DFT results

r2SCAN+rVV10 run on amorphous Si3N4 with 4.3 NH2 and 4.3 NH per nm², reaction NH2* + toluidine → C7H8N* + NH3 (toluidine = p-toluidine), 1.16 nm² cell (remark: this method missed its lab check on barriers; crowded by its periodic images; its edge-sharing tetrahedra may be unusually reactive; one patch of a glass that a learned potential made; the slab has a lower form) finished: activation energy from the adsorbed state = 1.84 eV, transition-state energy relative to the separated reactants = 0.92 eV
r2SCAN with HSE06 band edges run on wurtzite GaN, barium-on-gallium substitution (Ba_Ga), growth conditions chosen to minimise the dopant's formation energy, chemical potentials of -1.44 eV (Ba) and -0.27 eV (Ga) referenced to the elements (remark: not converged with the cell's size; not checked against measurements) finished: defect formation energy of the +1 charge state for EF at the valence band edge = 5.17 eV, defect formation energy of the 0 charge state for EF at the valence band edge = 5.84 eV, defect formation energy of the -1 charge state for EF at the valence band edge = 7.04 eV, ΔHf (EF = E_VBM + Eg/2) = 5.43 eV
PBE0-D3(BJ) run on gaseous AlClF2 finished: μ = 0.51 D, ε_HOMO = -9.98 eV, calculated HOMO/LUMO gap, ΔE(H-L) = 8.38 eV, zero-point energy, E_ZPE = 17.7 kJ/mol, standard entropy S° at 298 K = 299 J/(mol K)
HSE06 on r2SCAN geometries run on amorphous oxide with a metal composition of In:Ga:Zn = 1:4:1, O vacancy (charge +1; the missing O was bonded to 1 In and 2 Ga; nearest metals Ga at 1.7 Å, In at 2.2 Å, Ga at 2.7 Å, In at 3.4 Å and Ga at 3.4 Å) (remark: not checked against measurements; a learned potential made the glass; this form is never the stable one in HSE06) finished: rms EPR linewidth ΔB_rms (whole pattern, In, Ga and H hyperfine structure) = 122.7 mT, root-mean-square width of the entire electron spin resonance spectrum arising from indium, gallium and hydrogen hyperfine interactions (neglecting the nucleus that broadens it most) = 74.6 mT, spin participation number divided by the number of atoms in the cell (N ≈ 170) = 0.032
rev-vdW-DF2 run on surface reaction CH2ICHO* + O* ⟶ CH2ICO* + OH* on the Ru(0001) slab (remark: this method missed its lab check; only an estimate, as no saddle converged; a reactant or product has no intact minimum) finished: transition-state energy relative to the separately adsorbed reactants = 1.00 eV
HSE06 (partly with r2SCAN force constants) + T-matrix and Boltzmann transport run on 4H-SiC (space group P63mc), F on C's site, 4H polytype, hexagonal (h) C site, charge +3, no free-carrier scattering, averaged over directions (remark: the same calculation in r2SCAN missed its lab check on dopants that give free carriers; the defect's scattering is probably a little low; rough, as a distortion around the defect is nearly unstable) finished: number density of defects degrading the 300 K lattice thermal conductivity by 10% = 2.2e+18 cm⁻³, number density of defects degrading the 300 K lattice thermal conductivity by 50% = 5.7e+19 cm⁻³
transition-state theory on PBE0-D3(BJ) run on gas-phase reaction TaHF4 → TaF3 + HF (remark: not checked against measurements; the saddle lies below the separated products) finished: log10 of the HPL rate constant k∞ in s⁻¹ at 200 °C = -16.1, log10 of the HPL rate constant k∞ in s⁻¹ at 300 °C = -10.9, log10 of the HPL rate constant k∞ in s⁻¹ at 400 °C = -7.2
transition-state theory on PBEsol with r2SCAN+rVV10's prefactor run on single bismuth atom on the (111) face of iridium (remark: the same calculation in r2SCAN+rVV10 missed its lab check on barriers) finished: single-path hopping rate in the most favorable direction at 25 °C = 1.2e+08 s⁻¹, single-path hopping rate in the most favorable direction at 100 °C = 8.2e+08 s⁻¹, single-path hopping rate in the most favorable direction at 250 °C = 7.1e+09 s⁻¹, single-path hopping rate in the most favorable direction at 400 °C = 2.3e+10 s⁻¹